Simulation summary

r2SCAN gives tetragonal Ni₃Fe₂ [No. 139] a net spin moment of 1.6 Bohr magnetons per atom. In the lab, Fe0.4Ni0.6 (alloy, Fm-3m) shows a saturation moment per atom of 1.45 μB. r2SCAN+rVV10 predicts that tetragonal InAuI₄ [No. 82] has a net spin moment of 0.0 Bohr magnetons per atom. r2SCAN gives orthorhombic Zr₄BiTe₃ [No. 59] a net spin moment of 0.0 Bohr magnetons per atom. r2SCAN predicts that orthorhombic Cu₃Th₂ [No. 63] has a net spin moment of 0.0 Bohr magnetons per atom. r2SCAN+rVV10 predicts that tetragonal Ga₂GeTe [No. 115] has a net spin moment of 0.0 Bohr magnetons per atom. r2SCAN+U gives monoclinic W₇VZn₁₆O₃₂ [No. 5] a net spin moment of 0.0 Bohr magnetons per atom. HSE06 predicts that tetragonal Sn₇Ba₂₄SiO₄₀ [No. 119] has a net spin moment of 0.0 Bohr magnetons per atom. r2SCAN gives CsLu2Cu3Se5 [Cmcm] a net spin moment of 0.0 Bohr magnetons per atom. r2SCAN predicts that orthorhombic GdAsTe [No. 62] has a net spin moment of 0.0 Bohr magnetons per atom. HSE06 gives triclinic Cs₂₄Cr₇O₂₈Te [No. 1] (remark: the magnetic order is undecided) a net spin moment of 0.0 Bohr magnetons per atom. r2SCAN+U+rVV10 predicts that 2H-barium nickel trioxide [No. 194] has a net spin moment of 0.0 Bohr magnetons per atom. r2SCAN+rVV10 predicts that cubic Zr₃YN₄ [No. 221] has a net spin moment of 0.0 Bohr magnetons per atom. r2SCAN gives monoclinic Al₈PtCa₃O₁₆ [No. 8] a net spin moment of 0.0 Bohr magnetons per atom. HSEsol predicts that YAg16In15Se16S16 [C2] has a net spin moment of 0.0 Bohr magnetons per atom. r2SCAN+rVV10 predicts that Sc5SbTe5 [C2/m] has a net spin moment of 0.0 Bohr magnetons per atom. HSEsol predicts that Mg8Be7SnTe16 [I-4] has a net spin moment of 0.0 Bohr magnetons per atom. r2SCAN+rVV10 gives GaBF4 [I-42m] a net spin moment of 0.0 Bohr magnetons per atom. LDA predicts that rock-salt LaTe [Fm-3m] has a net spin moment of 0.0 Bohr magnetons per atom. r2SCAN predicts that tetragonal AlPt₅Sb [No. 123] has a net spin moment of 0.0 Bohr magnetons per atom. r2SCAN0 gives triclinic NaBa₇Sr₈O₃₂ [No. 1] (remark: the magnetic order is undecided) a net spin moment of 0.0 Bohr magnetons per atom. r2SCAN gives SmRh4Sn6 [I-42m] (remark: 4f moments left out) a net spin moment of 0.0 Bohr magnetons per atom. r2SCAN+rVV10 gives La10Sn4O3 [I4/mmm] a net spin moment of 0.0 Bohr magnetons per atom. r2SCAN predicts that DyCuIn [F-43m] (remark: 4f moments left out) has a net spin moment of 0.0 Bohr magnetons per atom. r2SCAN gives EuAl12O19 [P63mc] (remark: the magnetic order is undecided) a net spin moment of 0.2 Bohr magnetons per atom. r2SCAN predicts that rhombohedral NiCoSi₄ [No. 166] has a net spin moment of 0.0 Bohr magnetons per atom. r2SCAN gives CeNiPb [Pnma] a net spin moment of 0.0 Bohr magnetons per atom. PBEsol predicts that triclinic Ni₇CoSi₈ [No. 2] has a net spin moment of 0.0 Bohr magnetons per atom. r2SCAN predicts that cubic Fe₆₄MnSi₆₃ [No. 221] (remark: the magnetic order is undecided) has a net spin moment of 0.0 Bohr magnetons per atom. r2SCAN predicts that orthorhombic CoGeAs [No. 31] (remark: the magnetic order is undecided) has a net spin moment of 0.1 Bohr magnetons per atom. r2SCAN+rVV10 gives tetragonal AlGaAg₂S₄ [No. 82] a net spin moment of 0.0 Bohr magnetons per atom. r2SCAN predicts that Sc2Ir5GeB2 [P4/mbm] has a net spin moment of 0.0 Bohr magnetons per atom. r2SCAN predicts that ScTiP [P4/nmm] (remark: the magnetic order is undecided) has a net spin moment of 0.1 Bohr magnetons per atom.